DFT results

Task: estimate the DFT-r2SCAN result for a carbon-for-nitrogen substitution (next to 6 Nb) in TaNb3N4 (No. 187) (1 in 16) (remark: doubtful).
Answer: N(E) within ~0.4 eV of EF 0.160 states/eV per atom

Q: What does DFT-PBE give for a neutral Nb vacancy (site 1 of 2) in CrNb3S6 (P6322) (40-atom cell)?
A: The N(E) within ~0.4 eV of EF is 0.245 states/eV per atom, the DOS spin polarization near EF is 37.95 %, the net spin magnetisation per cell is 10.39 μB and the largest single-site spin moment (m_max) is 3.098 μB.

Task: estimate the DFT-PBE result for WN (P63mc).
Answer: N(E) within ~0.4 eV of EF 0.683 states/eV per atom

Q: What does DFT-PBEsol give for HfZrNb2O8 (I-42m) (remark: doubtful)?
A: The N(E) within ~0.4 eV of EF is 0.509 states/eV per atom.